Simulation summary

simple cubic Po(0 0 1), 9.9-Å-thick slab by r2SCAN+SOC (remark: doubtful: it includes the strain energy of another functional's geometry) => surface formation energy 0.20 J/m²
Sc2Ru3In (Cmmm), (100) surface, 6.6 Å film by MS-B86bl (remark: doubtful: it includes the strain energy of another functional's geometry) => surface formation energy 1.97 J/m²
ullmannite-type IrBiTe(0 0 1), 13.0-Å-thick slab by r2SCAN => surface formation energy 0.90 J/m²
In2GaTe2Se(1 0 0) (I4mm, tetragonal), 6.3-Å-thick slab by r2SCAN+D4 => surface formation energy 0.41 J/m²
MgZrPdAg intermetallic (F-43m, cubic), (1 1 0) surface plane, 9.3-Å-thick slab by r2SCAN+SOC => surface formation energy 1.32 J/m²
Ti4SnBiN2 (titanium tin bismuth nitride) (P-6m2, hexagonal), (11-20) surface plane, 4.8-Å-thick slab by HSE12 (remark: doubtful: it includes the strain energy of another functional's geometry) => surface formation energy 1.34 J/m²
Y2PdAs2 (yttrium palladium arsenide) (P63mc, hexagonal), (11-20) surface plane, 6.4-Å-thick slab by PBEsol => surface formation energy 1.44 J/m²
Ti5Ga3 intermetallic (I4/mcm, tetragonal), (1 0 1) surface plane, 6.6-Å-thick slab by MACE-MPA-0 (machine-learned potential) => surface formation energy 1.70 J/m²
RhSbO4(0 1 0) (P21/c, monoclinic), 4.6-Å-thick slab by SevenNet-l3i5 (machine-learned potential) => surface formation energy 1.04 J/m²
InSn3 intermetallic (P63/mmc, hexagonal), (0001) surface plane, 8.2-Å-thick slab by r2SCAN => surface formation energy 0.37 J/m²
MoMnIrSi (molybdenum manganese iridium silicide) (F-43m, cubic), (1 1 0) surface plane, 4.2-Å-thick slab by PBEsol (remark: doubtful) => surface formation energy 2.46 J/m²
Ni2Ag2In5Bi intermetallic (P3m1, trigonal), (11-20) surface plane, 4.5-Å-thick slab by r2SCAN => surface formation energy 0.55 J/m²